rVV10 predicts that ZrSn3Te7Se [Pm] has a mean separation ⟨d⟩ between selenium and its 3 closest neighbors of 2.847 angstrom and a mean separation ⟨d⟩ between tellurium and its 3 closest neighbors of 3.071 angstrom.
r2SCAN+D3(BJ) predicts that Al2S2Se [C2/m] has a mean separation ⟨d⟩ between selenium and its 3 closest neighbors of 2.494 angstrom.
r²SCAN gives MgAl2Se2S2 [P2] a mean separation ⟨d⟩ between selenium and its 3 closest neighbors of 2.458 angstrom and a mean separation ⟨d⟩ between sulfur and its 3 closest neighbors of 2.334 angstrom.
r²SCAN gives WAlSe3S [Amm2] a mean separation ⟨d⟩ between selenium and its 3 closest neighbors of 2.560 angstrom.
r2SCAN+rVV10 gives SnGe3Se2STe [Pm] a mean separation ⟨d⟩ between selenium and its 3 closest neighbors of 2.574 angstrom and a mean separation ⟨d⟩ between sulfur and its 3 closest neighbors of 2.534 angstrom.
r²SCAN predicts that ZrInAgSe3 [P21/m] has a mean separation ⟨d⟩ between selenium and its 3 closest neighbors of 2.709 angstrom.
r2SCAN+D3(BJ) predicts that HfTeSe [C2/m] has a mean separation ⟨d⟩ between selenium and its 3 closest neighbors of 2.660 angstrom and a mean separation ⟨d⟩ between tellurium and its 3 closest neighbors of 2.890 angstrom.
HSE06+D3 predicts that W4S6TeSe [Cm] has a mean separation ⟨d⟩ between selenium and its 3 closest neighbors of 2.515 angstrom and a mean separation ⟨d⟩ between tellurium and its 3 closest neighbors of 2.688 angstrom.
rVV10 gives SnHf2SSe5 [Cm] a mean separation ⟨d⟩ between selenium and its 3 closest neighbors of 2.742 angstrom.
HSE06 gives Zn3PbTeSe2S [Pm] a mean separation ⟨d⟩ between selenium and its 3 closest neighbors of 2.574 angstrom and a mean separation ⟨d⟩ between sulfur and its 3 closest neighbors of 2.343 angstrom.
r2SCAN+D3(BJ) predicts that Pt2Sn2S6TeSe [Cm] has a mean separation ⟨d⟩ between selenium and its 3 closest neighbors of 2.556 angstrom and a mean separation ⟨d⟩ between tellurium and its 3 closest neighbors of 2.701 angstrom.
r²SCAN predicts that ZrWSn2Se8 [C2/m] has a mean separation ⟨d⟩ between selenium and its 3 closest neighbors of 2.691 angstrom.
HSE06+D3 predicts that Ga2SeS [C2/m] has a mean separation ⟨d⟩ between selenium and its 3 closest neighbors of 2.448 angstrom.
r²SCAN predicts that ZrWSn2Se4S4 [P-1] has a mean separation ⟨d⟩ between selenium and its 3 closest neighbors of 2.703 angstrom.
r2SCAN+D3(BJ) gives Ga2In2SSe3 [Pm] a mean separation ⟨d⟩ between selenium and its 3 closest neighbors of 2.549 angstrom.
HSE06 predicts that Rh3K3TeSe5 [Cm] has a mean separation ⟨d⟩ between selenium and its 3 closest neighbors of 2.535 angstrom and a mean separation ⟨d⟩ between tellurium and its 3 closest neighbors of 2.617 angstrom.